Sn2HfGeN4 (space group Cm, monoclinic) | r²SCAN+D3(BJ)-ATM | computed Eg 1.45 eV